First-principles data

MgO4S2V2 (space group C2/m, No. 12) by SCAN (remark: doubtful: it includes the strain energy of another functional's geometry) → mixing enthalpy with respect to C2/m MgV2O6 and C2/m MgV2S6 5.146 meV atom⁻¹